Calculated properties

Ti4SiC2Sb (P-6m2, hexagonal); r²SCAN; wavelength (dip in reflectance): 430 nm; reflectance (dip in reflectance): 40 %
MgZnSeS (P3m1, trigonal); r²SCAN; bulk modulus: 60 GPa